lutetium aluminum boride LuAl2B6 in Immm | PBE | bulk elastic modulus 179 GPa
Si2ON2 in Cmc21 | r²SCAN | bulk elastic modulus 136 GPa
SrCN2 in I4/mcm | r²SCAN | bulk elastic modulus 73 GPa
ZrTaNb2Co2 in Fmm2 | r²SCAN | bulk elastic modulus 190 GPa
MoBeB in Cmcm | r²SCAN | bulk elastic modulus 212 GPa
LuTiSn in I4/mmm, no spin | r²SCAN | bulk elastic modulus 84 GPa
potassium gadolinium nitride KGd2N2 in I4/mmm | r²SCAN | bulk elastic modulus 40 GPa
strontium calcium ruthenium arsenide SrCaRu4As4 in P4/mmm | r²SCAN | bulk elastic modulus 90 GPa